First-principles data

We ran r2SCAN on RbY3S4 (R-3m) (spin-orbit: if heavy) and found that its smallest principal value of the phonon-limited resistivity tensor at 300 K is 59.20 micro-ohm cm, its electrical resistivity anisotropy ratio (max/min) is 8.80, its Ziman resistivity ρ$_{e}$-ph at T = 77 K (r²SCAN plus SOC correction, if any) is 14.99 micro-ohm cm, its (1/ρ)(dρ/dT) of the phonon-limited resistivity at 300 K in r2SCAN with any SOC correction is 0.356 % per K, its Drude momentum relaxation time of electrons at 300 K in r2SCAN, with any spin-orbit coupling correction included is 5.2 fs and its plasma frequency ω$_{p}$ (r²SCAN, with any spin-orbit correction) is 3.36 eV.
We ran PBEsol on Ti$_{2}$PbSi$_{3}$ (titanium lead silicide) (Pmmn) and found that its smallest principal value of the phonon-limited resistivity tensor at 300 K is 32.04 micro-ohm cm, its electrical resistivity anisotropy ratio (max/min) is 3.07, its ρ$_{ph}$(77 K) from Ziman's resistivity formula is 5.07 micro-ohm cm, its phonon-limited TCR at 300 K is 0.392 % per K, its Drude relaxation time at 300 K is 17.0 fs and its plasma frequency (PBEsol) is 2.61 eV.
When Zr$_{2}$Be$_{2}$Zn intermetallic (Cmmm) is calculated with r2SCAN, the smallest principal value of the phonon-limited resistivity tensor at 300 K is 26.43 micro-ohm cm.
We ran r2SCAN on Hf4SiC2 (Cmcm) and found that its smallest principal value of the phonon-limited resistivity tensor at 300 K is 24.00 micro-ohm cm.
When Zr3NbC4 (R-3m) is calculated with r2SCAN, the smallest principal value of the phonon-limited resistivity tensor at 300 K is 36.14 micro-ohm cm.
We ran r2SCAN on Ti$_{3}$GeC (Cmcm) and found that its smallest principal value of the phonon-limited resistivity tensor at 300 K is 16.77 micro-ohm cm.
We ran PBEsol on LaNi2GeAs (P4/nmm) and found that its smallest principal value of the phonon-limited resistivity tensor at 300 K is 20.52 micro-ohm cm, its electrical resistivity anisotropy ratio (max/min) is 1.41, its ρ$_{ph}$(77 K) from Ziman's resistivity formula is 3.91 micro-ohm cm, its phonon-limited TCR at 300 K is 0.357 % per K, its Drude relaxation time at 300 K is 11.5 fs and its plasma frequency (PBEsol) is 4.32 eV.
We ran PBEsol on DyNi2B2 (C2/c, no. 15) and found that its smallest principal value of the phonon-limited resistivity tensor at 300 K is 34.18 micro-ohm cm, its electrical resistivity anisotropy ratio (max/min) is 1.99, its ρ$_{ph}$(77 K) from Ziman's resistivity formula is 5.43 micro-ohm cm, its phonon-limited TCR at 300 K is 0.408 % per K, its Drude relaxation time at 300 K is 9.6 fs and its plasma frequency (PBEsol) is 3.46 eV.
When YPd2In (P63/mmc) is calculated with r2SCAN, the smallest principal value of the phonon-limited resistivity tensor at 300 K is 13.83 micro-ohm cm.
We ran r2SCAN on MgTi$_{4}$N$_{5}$ (magnesium titanium nitride) (Immm) and found that its smallest principal value of the phonon-limited resistivity tensor at 300 K is 27.77 micro-ohm cm.
We ran r2SCAN on MoAlSi (molybdenum aluminum silicide) (P3$_{2}$12) and found that its smallest principal value of the phonon-limited resistivity tensor at 300 K is 28.45 micro-ohm cm.
We ran r2SCAN on InZr$_{2}$C MAX phase (P6$_{3}$/mmc) and found that its smallest principal value of the phonon-limited resistivity tensor at 300 K is 11.35 micro-ohm cm.
We ran PBEsol on Y5GeS4 (I4/m) and found that its smallest principal value of the phonon-limited resistivity tensor at 300 K is 20.24 micro-ohm cm, its electrical resistivity anisotropy ratio (max/min) is 1.11, its ρ$_{ph}$(77 K) from Ziman's resistivity formula is 3.10 micro-ohm cm, its phonon-limited TCR at 300 K is 0.369 % per K, its Drude relaxation time at 300 K is 9.7 fs and its plasma frequency (PBEsol) is 4.81 eV.
When Mn$_{5}$Co$_{6}$As (manganese cobalt arsenide) (Cmmm) is calculated with PBEsol, the smallest principal value of the phonon-limited resistivity tensor at 300 K is 24.85 micro-ohm cm.
We ran r2SCAN on Ti$_{2}$CO (I4$_{1}$/amd) and found that its smallest principal value of the phonon-limited resistivity tensor at 300 K is 14.38 micro-ohm cm.
When MgRu$_{2}$Si$_{2}$ (magnesium ruthenium silicide) (I4/mmm) is calculated with r2SCAN, the smallest principal value of the phonon-limited resistivity tensor at 300 K is 12.28 micro-ohm cm.
We ran PBEsol on In$_{2}$SbSe (P4/mmm) and found that its smallest principal value of the phonon-limited resistivity tensor at 300 K is 19.59 micro-ohm cm, its electrical resistivity anisotropy ratio (max/min) is 1.02, its ρ$_{ph}$(77 K) from Ziman's resistivity formula is 4.05 micro-ohm cm, its phonon-limited TCR at 300 K is 0.345 % per K, its Drude relaxation time at 300 K is 6.8 fs and its plasma frequency (PBEsol) is 6.04 eV.
We ran r2SCAN on ZrTiTe$_{4}$ (zirconium titanium telluride) (P2/m) and found that its smallest principal value of the phonon-limited resistivity tensor at 300 K is 106.73 micro-ohm cm.
When La$_{4}$P$_{3}$Se (Cmmm) is calculated with r2SCAN, the smallest principal value of the phonon-limited resistivity tensor at 300 K is 22.27 micro-ohm cm.
When Sc$_{3}$AsSe$_{2}$ (Immm) is calculated with r2SCAN, the smallest principal value of the phonon-limited resistivity tensor at 300 K is 21.17 micro-ohm cm.
We ran PBEsol on CaAl$_{2}$Ge$_{2}$ (calcium aluminum germanide) (P-3m1) and found that its smallest principal value of the phonon-limited resistivity tensor at 300 K is 45.00 micro-ohm cm, its electrical resistivity anisotropy ratio (max/min) is 1.94, its ρ$_{ph}$(77 K) from Ziman's resistivity formula is 8.32 micro-ohm cm, its phonon-limited TCR at 300 K is 0.369 % per K, its Drude relaxation time at 300 K is 21.8 fs and its plasma frequency (PBEsol) is 2.04 eV.
We ran r2SCAN on Zr$_{3}$TiN$_{4}$ (zirconium titanium nitride) (R-3m) and found that its smallest principal value of the phonon-limited resistivity tensor at 300 K is 20.99 micro-ohm cm.
We ran r2SCAN on Ca$_{4}$Ni$_{2}$RuC$_{5}$ (calcium nickel ruthenium carbide) (C2) (spin-orbit: if heavy) and found that its smallest principal value of the phonon-limited resistivity tensor at 300 K is 31.76 micro-ohm cm, its electrical resistivity anisotropy ratio (max/min) is 86.26, its Ziman resistivity ρ$_{e}$-ph at T = 77 K (r²SCAN plus SOC correction, if any) is 12.05 micro-ohm cm, its (1/ρ)(dρ/dT) of the phonon-limited resistivity at 300 K in r2SCAN with any SOC correction is 0.397 % per K, its Drude momentum relaxation time of electrons at 300 K in r2SCAN, with any spin-orbit coupling correction included is 17.5 fs and its plasma frequency ω$_{p}$ (r²SCAN, with any spin-orbit correction) is 1.83 eV.
When Fe$_{8}$Co$_{2}$Ga intermetallic (R3m) is calculated with PBEsol, the smallest principal value of the phonon-limited resistivity tensor at 300 K is 14.75 micro-ohm cm, the average transport spin polarization P (phonon scattering only) is 82 %, the abs(mean current spin polarization), e–ph scattering only is 82 % and the maximum spin polarization of the phonon-limited current over all directions is 83 %.
We ran r2SCAN on Cs$_{3}$Ag$_{7}$ intermetallic (Cmmm) and found that its smallest principal value of the phonon-limited resistivity tensor at 300 K is 34.58 micro-ohm cm.
When LuCuAs$_{2}$ (lutetium copper arsenide) (P4/nmm) is calculated with PBEsol, the smallest principal value of the phonon-limited resistivity tensor at 300 K is 12.56 micro-ohm cm, the electrical resistivity anisotropy ratio (max/min) is 6.54, the ρ$_{ph}$(77 K) from Ziman's resistivity formula is 2.82 micro-ohm cm, the phonon-limited TCR at 300 K is 0.358 % per K, the Drude relaxation time at 300 K is 9.5 fs and the plasma frequency (PBEsol) is 5.43 eV.
When Zr2CN (R-3m) is calculated with r2SCAN, the smallest principal value of the phonon-limited resistivity tensor at 300 K is 12.59 micro-ohm cm.
When Sc$_{3}$ZrO (scandium zirconium oxide) (C2/m) (spin-orbit: if heavy) is calculated with r2SCAN, the smallest principal value of the phonon-limited resistivity tensor at 300 K is 102.31 micro-ohm cm, the electrical resistivity anisotropy ratio (max/min) is 2.08, the Ziman resistivity ρ$_{e}$-ph at T = 77 K (r²SCAN plus SOC correction, if any) is 21.77 micro-ohm cm, the (1/ρ)(dρ/dT) of the phonon-limited resistivity at 300 K in r2SCAN with any SOC correction is 0.369 % per K, the Drude momentum relaxation time of electrons at 300 K in r2SCAN, with any spin-orbit coupling correction included is 7.5 fs and the plasma frequency ω$_{p}$ (r²SCAN, with any spin-orbit correction) is 2.10 eV.
We ran r2SCAN on Ba$_{4}$O$_{3}$ (barium oxide) (R-3m) and found that its smallest principal value of the phonon-limited resistivity tensor at 300 K is 64.02 micro-ohm cm.
When HfZr3N4 (P-3m1) is calculated with PBEsol, the smallest principal value of the phonon-limited resistivity tensor at 300 K is 13.80 micro-ohm cm, the electrical resistivity anisotropy ratio (max/min) is 2.55, the ρ$_{ph}$(77 K) from Ziman's resistivity formula is 1.69 micro-ohm cm, the phonon-limited TCR at 300 K is 0.459 % per K, the Drude relaxation time at 300 K is 33.0 fs and the plasma frequency (PBEsol) is 2.53 eV.
When Ti6C5 (C2/m) is calculated with r2SCAN, the smallest principal value of the phonon-limited resistivity tensor at 300 K is 14.23 micro-ohm cm.
When Ti$_{6}$Ge$_{5}$ (titanium germanide) (Ibam) is calculated with r2SCAN, the smallest principal value of the phonon-limited resistivity tensor at 300 K is 92.23 micro-ohm cm.